First-principles data

[r²SCAN] MgFeRu (Imma, No. 74): bulk modulus = 130 GPa
[r²SCAN] Mn₇Al₁₉ (P-3m1, No. 164): bulk modulus = 98 GPa
[r²SCAN] Li₂AgSiO₄ (Pc, No. 7): bulk modulus = 75 GPa
[r²SCAN] Ba2MoTcO6 (P4/mmm): bulk modulus = 184 GPa
[r²SCAN] NaLaAu₂As₂ (Pnnm, No. 58): bulk modulus = 68 GPa
[r²SCAN+U] CaYTi2O6 (P21): bulk modulus = 186 GPa
[r²SCAN] Na₂Mn₂GeO₅ (Pnma, No. 62): bulk modulus = 76 GPa
[r²SCAN+U] LiCrB₂O₅(OH) (Cc, No. 9): bulk modulus = 128 GPa
[GGA-PBEsol] CoMoN₂ (P6₃/mmc, No. 194): bulk modulus = 355 GPa
[GGA-PBEsol] TiMnRu₂Si₂ (P-3m1, No. 164): bulk modulus = 259 GPa
[r²SCAN] Bi₂RuO₆ (C2/c, No. 15): bulk modulus = 88 GPa
[r²SCAN+rVV10] P₁₂O₂₅ (P2₁/m, No. 11): bulk modulus = 48 GPa
[r²SCAN] NaBa3Sc2InAs2O5 (I-4m2): bulk modulus = 76 GPa
[r²SCAN] YFe₁₀Ge₂ (I4/mmm, No. 139): bulk modulus = 125 GPa
[r²SCAN] Ag₂CuAsS₄ (I-42m, No. 121): bulk modulus = 65 GPa
[r²SCAN+U] Fe₂TcO₅ (P-3c1, No. 165): bulk modulus = 227 GPa
[r²SCAN+D4] Ge₂Sb₂Po₅ (P-3m1, No. 164): bulk modulus = 40 GPa
[r²SCAN] YMgIr2CuZn (Cm): bulk modulus = 149 GPa
[r²SCAN] ordered KSrZr₀.₃₇₅Ti₀.₆₂₅RuO₆ (R3m, No. 160): bulk modulus = 168 GPa
[r²SCAN] WMo₂C₃ (P-62m, No. 189): bulk modulus = 377 GPa
[r²SCAN] Ni₃Sn (P6₃/mmc, No. 194): bulk modulus = 187 GPa
[r²SCAN] ScNi2 (Fd-3m): bulk modulus = 156 GPa
[r²SCAN+U] Li₆Mn₄TeF₁₂ (I-43m, No. 217): bulk modulus = 46 GPa
[r²SCAN] NbMn₃Ni₅ (R3, No. 146): bulk modulus = 163 GPa
[r²SCAN] Li₃TiN₂ (Ia-3, No. 206): bulk modulus = 114 GPa
[r²SCAN+U] Fe₄W₂O₉ (Cc, No. 9): bulk modulus = 151 GPa
[r²SCAN] Y₂Mn₂O₃S₂ (I-4m2, No. 119): bulk modulus = 88 GPa
[r²SCAN] MoMn3C (P-4m2): bulk modulus = 107 GPa
[r²SCAN] Li₆Nb₄Mn₅H₃₀ (Imm2, No. 44): bulk modulus = 97 GPa
[r²SCAN] BeB2O4 (P21/m): bulk modulus = 253 GPa
[r²SCAN] FePd₂Pt (P4/mmm, No. 123): bulk modulus = 206 GPa
[r²SCAN+U] Na₂Mn₃SiO₆ (P-31m, No. 162): bulk modulus = 120 GPa